First-principles data

According to CHGNet 0.3.0 (machine-learned potential), A15 V₃Pt in Pm3̄n, No. 223 (+1.6% (001) biaxial strain) (remark: without LO-TO splitting) has a maximum zone-center phonon frequency (no LO-TO splitting) of 167 cm-1.